First-principles data

With HSE06+D3, we obtain for wolframite-type MgWO4 (P2/c) an isotropic shear modulus of 73.5 GPa, an isotropic Young's modulus of 191 GPa, an isotropic Poisson's ratio of 0.298, an elastic constant C11 of 245 GPa, an elastic constant C12 of 108 GPa and an elastic constant C13 of 109 GPa.